HfSn2S5Se (space group Cm), -3% uniaxial strain along [001] by optB88-vdW => theoretical smallest direct gap 0.407 eV
ordered CdS₀.₂₅Te₀.₇₅ (space group Pmn2₁) by HISS => hole mass (harmonic mean over directions) 0.351 m_e
SbAsSSe2 (space group C2/m) by HSE06+D3(BJ) => energy of formation -0.20 eV per atom
Rb₂TeBr₄I₂ (space group I4/m) by DFT (PBEsol) => hole mass (harmonic mean over directions) 1.075 m_e, shear modulus (Hill average) 4.52 GPa, Young's modulus (Hill average) 11.89 GPa, elastic constant C11 17.14 GPa, elastic constant C12 4.68 GPa